Computed values

- Ag7Cu2Sn3 (P3m1): DFT-PBEsol heat of formation 0.14 eV/atom